{"formula": "a-Al2O3 (7.2 OH/nm²)", "case": "tricarbonyl(1,3-cyclohexadiene)ruthenium adsorbed, 1.11 nm² cell", "xc": "r²SCAN+rVV10", "remark": "one patch of a glass that a learned potential made; the slab has a lower form", "shortest O–Al distance between the molecule and the surface (O in the molecule, Al in the surface) [Å]": 2.29, "net Bader charge of the adsorbed molecule [e]": -0.02}